DFT results

When As on the S site (AsS) (next to 2 Ag and 2 Pt) in Pt2AgS4 in No. 10 (1 in 16) is calculated with DFT (PBEsol) (remark: doubtful: the moment doesn't fit the electron count, so bands are partly filled on this k-mesh), the cell spin magnetic moment is 0.775 Bohr magnetons and the largest local spin magnetic moment μ_spin is 0.207 Bohr magnetons.
We ran PBEsol+DMFT on a (100)-oriented surface of Sr2MnTeO6 in No. 87 (11.2 Å film) (remark: not the ground state) and found that its largest local d moment surviving at long times in the paramagnet is 3.899 Bohr magnetons and its max. instantaneous d moment is 3.992 Bohr magnetons.
When BaMgS2O8 in R-3 is calculated with DFT-LDA (remark: doubtful: it includes the strain energy of another functional's geometry), the formation energy from the elements is -2.49 eV/atom.
We ran PBEsol+D3(BJ) on Ga6PAs5 in No. 5 and found that its calculated widest band gap in the vicinity of the Fermi level is 0.758 eV and its calculated E_gap (HOMO-LUMO) is 0.758 eV.
We ran PBEsol+D3 on a (010)-oriented surface of K5H3F2 in No. 12 (3.8 Å film) and found that its ionization energy is 3.11 eV.
When Cd on the Sc site (CdSc) in Sc2InAlN4 in No. 65 (1 in 8) is calculated with revTPSS (remark: doubtful: it includes the strain energy of another functional's geometry), the substitution energy is 6.43 eV.
When Cd substituting for Al (site 2 of 6) in GaAl6NP6 in Cm (1 in 18) is calculated with PET-OMAD-S (machine-learned potential), the substitution energy is 1.81 eV.
When Mn11FePt4Pd2Ni2 in No. 107 is calculated with r2SCAN meta-GGA (remark: doubtful: it relaxed to a cell whose proportions differ from the given one's by over 8%), the atomic volume is 14.4 Å³ per atom.
When undoped ZnSiP2 (I-42d) is measured, the band gap is 2.2 eV (approximate value). We ran DD-r2SCANH on Rh on the Zn site (RhZn) in chalcopyrite-type ZnSiP2 (1 in 8) (remark: doubtful) and found that its calculated widest band gap in the vicinity of the Fermi level is 0.431 eV, its cell spin magnetic moment is 1 Bohr magnetons and its largest local spin magnetic moment μ_spin is 0.370 Bohr magnetons.
We ran r2SCAN+D3(BJ)-ATM+SOC on a (100)-oriented surface of Y5Bi4Se in No. 87 (14.5 Å film) (remark: doubtful: it includes the strain energy of another functional's geometry) and found that its surface energy is 0.88 J/m2.
We ran DFT-LDA on a neutral Li vacancy (VLi) in Li2TiF6 in No. 162 (27-atom cell) and found that its cell spin magnetic moment is 0.999 Bohr magnetons and its largest local spin magnetic moment μ_spin is 0.116 Bohr magnetons.
We ran DFT (PBEsol) on La3IrPd2Sn3 in No. 189 and found that its formation energy from the elements is -0.93 eV/atom.